Q: What does optB88-vdW//rev-vdW-DF2 give for the reaction CH2NH2* → CH2* + NH2* on Ru(10-15) (remark: the same calculation in rev-vdW-DF2 missed its lab check)?
A: The forward barrier E_a,fwd, referenced to the adsorbed reactant is 1.08 eV.